Calculated properties

Q: What does rev-vdW-DF2 give for H-H bond scission in adsorbed H2 to give 2 H* on Ir(111) precovered by 6.8 I nm⁻² (1.03 nm² cell) (remark: this method missed its lab check on clean surfaces' barriers; getting through the layer probably has a higher barrier; no saddle was found on the path; the clean surface's value is doubtful; it binds differently on the clean surface)?
A: The energy of the proposed path's top less that on the clean surface, both relative to the gas is 0.16 eV.